Calculated properties

Within DFT-PBEsol, the (010) surface of CdZnS2 (space group Pmc21) (6.9 Å film) is found to have a surface energy of 0.42 J/m2.